Computed values

Ba7CaHf8O24 (space group Pm-3m); SevenNet-l3i5+D3(BJ) (machine-learned potential); energy of formation: -3.46 eV per atom